Simulation summary

When an In atom (bonded to 6 O; to 5 O without the defect; 3.76 Å from the defect) at an O vacancy (charge 0; the missing O was bonded to 1 In, 1 Ga and 1 Zn; nearest metals Ga at 1.5 Å, Zn at 1.7 Å, In at 2.4 Å, Zn at 3.2 Å and In at 3.7 Å) in amorphous 5:1:6 indium-gallium-zinc oxide is calculated with LAK on r2SCAN geometries (remark: such values missed their lab check, which had only other elements; a learned potential made the glass), the quadrupole coupling C_Q of ¹¹⁵In is 304 MHz.